{"compound": "Mg2ScTaO6", "space_group": "R3", "method": "r2SCAN+rVV10", "cell volume per atom [Å³ per atom]": 11}
{"compound": "Pb₂InTaO₆", "space_group": "#146", "system": "temperature: 300, bands: hse06, carriers: holes, doping: 19", "method": "AMSET (r2SCAN's bands fitted to HSE06's, with spin-orbit coupling)", "relative contribution of polar optical phonons to hole scattering in the pure crystal at 300 K [%]": 86, "intrinsic hole–polar-phonon scattering rate at 300 K [per ps]": 123.5, "σ (p = 10¹⁹ cm⁻³, 300 K, AMSET) [S/cm]": 26, "p-type Seebeck coefficient S (10¹⁹ cm⁻³, 300 K, AMSET) [μV/K]": 378}
{"compound": "rutile-type MgH₂", "method": "hybrid DFT (HSE06)", "calculated band gap [eV]": 4.8}
{"compound": "Ni₃H₄", "space_group": "#221", "method": "DFT (r2SCAN)", "crystallographic density D_x [g/cc]": 6.67, "formation energy with respect to competing phases [meV per atom]": -9, "cohesive energy (E_coh) [eV/atom]": 3.35, "density of states at the Fermi level [per eV per atom]": 0.16}
{"compound": "B2 AuZn", "method": "DFT (r2SCAN)", "width of the photon-energy interval showing hyperbolic behaviour [eV]": 0.00, "CIELAB chroma": 2, "L* value": 85, "a*": 2, "colour coordinate b*": 0.00, "minimum plasma energy over polarizations [eV]": 9.66}
{"compound": "KLaHgSe₃", "space_group": "#160", "method": "r2SCAN+rVV10", "cell volume per atom [Å³ per atom]": 31}
{"compound": "Ta₂H₇SiAs₃O₁₈", "space_group": "#1", "method": "r2SCAN, of the electrons alone, at long wavelengths", "optical refractive index": 1.779, "optical anisotropy Δn": 0.057}
{"compound": "NaF3", "space_group": "R-3m", "method": "DFT (r2SCAN)", "ΔE_f [eV/atom]": -1.5}